Simulation summary

r²SCAN predicts that Al4P2BiSb in P-4m2 has a density ρ of 4.125 g/cm3, an average nearest-neighbor distance ⟨d_NN⟩ of 2.491 angstrom, a cell length a of 4.137 angstrom, a c-axis length of 11.78 angstrom and a d_avg (Al site to first-shell neighbours) of 2.500 angstrom.

HSE06+D3(BJ) predicts that Bi3GaSe6 in R3m (in the unit cell of Bi3InSe6) has a theoretical minimum direct band gap of 0.678 eV.

HSE gives BaZrCo2 in P4/mmm a density of states N(E) averaged over approximately E_F ± 0.2 eV of 0.640 states/eV per atom, a spin polarization near E_F of 10.35 %, a shear modulus (VRH average) of 31.28 GPa, a modulus of elasticity (Hill average) of 77.43 GPa, an elastic stiffness coefficient c11 of 96.74 GPa and an elastic stiffness coefficient c12 of 32.80 GPa.

PET-OMat-S (machine-learned potential) gives Y3Te2Se in P-3m1 (remark: without LO-TO splitting) a highest Γ-point phonon frequency of 197 1/cm.

PET-OMat-S (machine-learned potential) gives NbIrSi2 in Pmc21 a B_0 of 192 GPa.

optB86b-vdW predicts that L12 Pt3Ag in Pm-3m (remark: without LO-TO splitting) has a highest Γ-point phonon frequency of 200 1/cm.

PET-OMAD-S (machine-learned potential) gives BaPdZn2 in R-3m (remark: without LO-TO splitting) a highest Γ-point phonon frequency of 187 1/cm.

DFT-LDA predicts that CuGeP2 in I-42d has a V/N of 18.0 A^3/atom.

GGA-PBEsol gives Mg3Se2Te in I-4m2 a ΔH_f of -1.07 eV per atom.

DFT-LDA gives Ge3Si2C in P3m1 a density of states N(E) averaged over approximately E_F ± 0.2 eV of 0.097 states/eV per atom, a shear modulus (VRH average) of 65.79 GPa, a modulus of elasticity (Hill average) of 161.7 GPa, an elastic stiffness coefficient c11 of 182.2 GPa, an elastic stiffness coefficient c12 of 58.26 GPa and an elastic stiffness coefficient c13 of 44.85 GPa.

PET-OMAD-S (machine-learned potential) predicts that orthorhombic LaYO3 in Pnma has a V/N of 15.2 A^3/atom.

r²SCAN gives Sr2ZnCdO2Se2 in Cm (in the unit cell of Sr2ZnCdO2Te2) an average nearest-neighbor distance ⟨d_NN⟩ of 2.304 angstrom and an average of the 2 shortest interatomic distances from the Se site of 2.685 angstrom.

r2SCAN+D3(BJ) predicts that HfSnSe4 in P2/m has a V/N of 26.0 A^3/atom.

GW (G0W0 from HSE06) gives CdAlSbSe in R3m (-1% isotropic strain within the (0001) plane) a theoretical minimum direct band gap of 1.569 eV.

HSE gives Pb3S2Se in Cmcm a theoretical minimum direct band gap of 0.832 eV.

HSE gives AgAuGa2Se4 in I-4 a theoretical band-gap energy of 0.79 eV.

DD-RSH-CAM+SOC predicts that Y6MoO12 in R-3 ([11-20]–[1-100] shear strain: +3%) has a theoretical band-gap energy of 4.76 eV.

SCAN+rVV10 predicts that pyrite-type PdN2 in Pa-3 has a V/N of 9.8 A^3/atom.

PET-OMat-S (machine-learned potential) predicts that Ba4Hf3O10 in I4/mmm has a softest optical mode frequency at q = 0 (negative if unstable) of 51.49 1/cm.

GGA-PBEsol gives Be2Zn2TeS3 in Pm a ΔH_f of -0.76 eV per atom.

MACE-MPA-0 (machine-learned potential) predicts that TiCu3 in P63/mmc has a shear modulus (VRH average) of 40.58 GPa, a modulus of elasticity (Hill average) of 110.2 GPa, an elastic stiffness coefficient c11 of 171.3 GPa, an elastic stiffness coefficient c12 of 113.5 GPa, an elastic stiffness coefficient c13 of 88.27 GPa and an elastic stiffness coefficient c33 of 241.7 GPa.

DFT-LDA predicts that V2Rh in Fd-3m has a ΔH_f of -0.21 eV per atom.

GGA-PBEsol gives Gd2YAg2Al in I4mm a magnetic moment of 2.39 μB per atom.

evGW0@r2SCAN predicts that Mg2TiO4 in P-3m1 has a theoretical minimum direct band gap of 7.404 eV.

r²SCAN predicts that In3GaN4 in I-42m (+1% biaxial strain in the (001) plane) has a theoretical minimum direct band gap of 0.245 eV.

GGA-PBEsol predicts that Sr2AgAuNi2Si4 in C222 has a softest optical mode frequency at q = 0 (negative if unstable) of 58.07 1/cm.

r²SCAN predicts that LiYRhP in F-43m has an average electron effective mass of 0.35 m_e.

r²SCAN predicts that SnSiGe2 in R3m (1 GPa) has a cell length a of 4.102 angstrom, a c-axis length of 20.19 angstrom, a density ρ of 4.944 g/cm3, an average nearest-neighbor distance ⟨d_NN⟩ of 2.450 angstrom, a minimum first-shell distance around Sn of 2.565 angstrom and a distance from tin to the furthest atom in its first coordination sphere of 2.639 angstrom.

HSE gives CsKOsO4 in I-4 (remark: without LO-TO splitting) a highest Γ-point phonon frequency of 925 1/cm.

PET-OMat-S (machine-learned potential) predicts that Ti4C2SbTe in P-6m2 has a V/N of 15.1 A^3/atom.

r²SCAN gives Ti4RhAg in P4/mmm a phonon contribution to the basal-plane electrical resistivity at 300 K of 20.85 micro-ohm cm, a ρ_ph(300 K) along c of 39.46 micro-ohm cm, a total EPC strength λ of 0.250 and an electronic mean free path at T = 300 K of 7.344 nm.

PET-OMat-S (machine-learned potential) gives GaAlInB2N5 in Cm a V/N of 9.6 A^3/atom.